First-principles data

| Formula | System | Theory | Remark | Result |
|---|---|---|---|---|
| a free-standing (101) film of 6 cation layers cut from tetragonal (P42/nmc) ZrO2 | indexed on a 3.6 × 3.6 × 5.2 Å cell, 1×2 cell, bare, doped with 2 La for Zr and 1 O vacancy per 91 Å² cell, dopants in the middle layers | one-shot HSE06 on r2SCAN+rVV10 orbitals and geometries | not checked against measurements; the doped film is only metastable; the k-mesh can miss a band edge | ionization potential (IP) at the face with the higher vacuum level 8.01 eV; ionisation energy I measured to the lower of the slab's two vacuum levels 7.89 eV; electron affinity (EA) at the higher-vacuum-level face 2.39 eV; electron affinity χ at the face with the lower vacuum level 2.27 eV; computed electronic band gap (counting any surface states) 5.62 eV |
| freestanding ZrO₂ membrane with (101) faces and 6 cation layers, derived from the tetragonal P42/nmc polymorph | indices referred to a 3.6 × 3.6 × 5.2 Å cell, clean surfaces, 2 Nd substituting for Zr and 1 O vacancy per 45 Å² surface cell, dopants in the second cation layer from the surface | one-shot HSE06 on r2SCAN+rVV10 orbitals and geometries | not checked against measurements; the k-mesh can miss a band edge; 4f levels left out | ionisation potential of the dopant-side surface 6.69 eV; energy from the valence band maximum to the vacuum level at the far face 7.90 eV; electron affinity (E_vac − EC), near-dopant face 1.60 eV; surface electron affinity on the side of the slab furthest from the dopant atoms 2.80 eV; computed electronic band gap (counting any surface states) 5.10 eV |
| substrate-free cubic CeO₂ film (Fm-3m fluorite phase, (100) orientation, 6 cation layers) | NH substituted for O on both faces, 1 per face per 29 Å² cell | one-shot HSE06 on r2SCAN+rVV10 orbitals and geometries | this method missed its lab check; sensitive to the arrangement of H; the k-mesh can miss a band edge | ionization energy from the bulk VBM averaged over both surfaces 7.42 eV |
| a free-standing (101) film of 8 cation layers cut from polar orthorhombic (Pca21) ZrO2 | polar axis c, with 1 HCl taken up on each face per 37 Å² cell, faces named by its polarization as cut | one-shot HSE06 on r2SCAN+rVV10 orbitals and geometries | not checked against measurements; the film left that phase as it relaxed, and what it became depends on the search; sensitive to the arrangement of H; the k-mesh can miss a band edge | IE of the P⁻ face 8.62 eV; electron affinity (EA) on the face with negative polarisation charge 3.17 eV |